{"formula": "cubic ZrN(100)/cubic Tl₂PtCl₆(100) interface", "xc": "r2SCAN+rVV10 with HSE06 band edges", "remark": "this method failed a lab check: a barrier's change between two metals on one substrate", "n-SBH [eV]": 0.620, "p-SBH [eV]": 1.94}
{"formula": "Ti₃C₂Cl₂ contact to 1L-SnSe", "xc": "r2SCAN+rVV10 with HSE06 band edges", "remark": "this method failed a lab check: a barrier's change between two contacts, against spectra", "n-SBH [eV]": 1.27, "p-SBH [eV]": 0.275}
{"formula": "Au(111) on PbO(001) (litharge structure)", "xc": "r2SCAN+rVV10 with HSE06 band edges", "n-SBH [eV]": 1.06}
{"formula": "Ga/Si(111) Schottky junction", "xc": "r2SCAN with HSE06 band edges", "n-SBH [eV]": 0.793, "p-SBH [eV]": 0.326, "measured": "Ga on Si: Schottky barrier for electrons 0.72 eV (C-V)"}
{"formula": "rhombohedral PtCoO₂(0001)/rhombohedral RbLaS₂(0001) interface", "xc": "r2SCAN+rVV10 with HSE06 band edges", "remark": "this method failed a lab check: a barrier's change between two metals on one substrate", "n-SBH [eV]": 3.06, "p-SBH [eV]": 0.371}
{"formula": "cubic Ta(110)/orthorhombic Sr₂Ta₂O₇(010) interface", "xc": "r2SCAN+rVV10 with HSE06 band edges", "remark": "this method failed a lab check: a barrier's change between two metals on one substrate", "n-SBH [eV]": -0.153, "p-SBH [eV]": 4.51}
{"formula": "tetragonal WSi₂(101)/monoclinic As₂Se₃(010) interface", "xc": "r2SCAN+rVV10 with HSE06 band edges", "remark": "this method failed a lab check: a barrier's change between two metals on one substrate", "n-SBH [eV]": 1.01, "p-SBH [eV]": 0.956}
{"formula": "LuSi/Si(110) Schottky junction", "xc": "r2SCAN with HSE06 band edges", "n-SBH [eV]": 0.342, "p-SBH [eV]": 0.777}
{"formula": "cubic Al(111)/tetragonal KAlF₄(102) interface, coincidence cell 3", "xc": "r2SCAN+rVV10 with HSE06 band edges", "remark": "this method failed a lab check: a barrier's change between two metals on one substrate", "n-SBH [eV]": 2.44, "p-SBH [eV]": 7.25}
{"formula": "PtGe/GaSb(110) Schottky junction", "xc": "r2SCAN with HSE06 band edges", "remark": "this method failed a lab check: a barrier's change between two contacts on one III–V crystal; this method failed a lab check: a barrier's change between two nitrides or other such compounds on Si or Ge", "n-SBH [eV]": 0.429, "p-SBH [eV]": 0.108}
{"formula": "tetragonal Ir₃Si(001)/cubic Lu₂O₃(100) interface", "xc": "r2SCAN+rVV10 with HSE06 band edges", "remark": "this method failed a lab check: a barrier's change between two metals on one substrate", "n-SBH [eV]": 2.36, "p-SBH [eV]": 3.35}
{"formula": "hexagonal Cr₂AlC(0001)/hexagonal LaSeF(0001) interface", "xc": "r2SCAN+rVV10 with HSE06 band edges", "remark": "this method failed a lab check: a barrier's change between two metals on one substrate", "n-SBH [eV]": 0.107, "p-SBH [eV]": 2.34}
{"formula": "Cr/AlGaAs₂(110) Schottky junction", "xc": "r2SCAN with HSE06 band edges", "remark": "this method failed a lab check: a barrier's change between two contacts on one III–V crystal; this method failed a lab check: a barrier's change between two nitrides or other such compounds on Si or Ge", "n-SBH [eV]": 0.519, "p-SBH [eV]": 1.22}
{"formula": "C2/m NbAs2(10-1) on I-42m Cu2CdGeSe4(103)", "xc": "r2SCAN+rVV10 with HSE06 band edges", "remark": "this method failed a lab check: a barrier's change between two metals on one substrate", "n-SBH [eV]": 0.367, "p-SBH [eV]": 0.461}
{"formula": "Im-3m W(100) on P-1 HfZrO4(001) [baddeleyite (001)]", "xc": "r2SCAN+rVV10 with HSE06 band edges", "remark": "this method failed a lab check: a barrier's change between two metals on one substrate", "n-SBH [eV]": 1.44, "p-SBH [eV]": 3.93}
{"formula": "Ag(001)/zircon-structured YPO₄(100) interface", "xc": "r2SCAN+rVV10 with HSE06 band edges", "n-SBH [eV]": 3.41}